First-principles data

We ran DFT-PBEsol on ordered In₀.₅Ga₀.₅P₀.₅Sb₀.₅ [Pmm2] and found that its cell volume per atom is 27 Å³/atom.

When ordered Hf₀.₅Zr₀.₅TaO₄ [Pm] is calculated with DFT-PBEsol, the cell volume per atom is 11 Å³/atom.

We ran DFT-PBEsol on SnCoCu₂Se₄ [C2] (+2% isotropic strain within the (001) plane) and found that its maximum atom-resolved spin moment is 2.042 μB.

We ran DFT-PBEsol on Na2ZnSnO4 [P1] and found that its volumetric mass density is 5.287 g/cm³, its avg. NN distance rNN is 2.140 angstrom, its a is 6.280 angstrom, its lattice parameter b is 7.225 angstrom and its c-axis length is 7.227 angstrom.